First-principles data

[hybrid DFT (HSE06)] hexagonal Al4SiC4, -3% biaxial strain in the (0001) plane: strain along the (0001) plane normal = 0.847 %
[DFT (r2SCAN)] CaLaPt2Ni6B2 in P6/mmm, -1% biaxial strain in the (0001) plane: strain along the (0001) plane normal = 0.669 %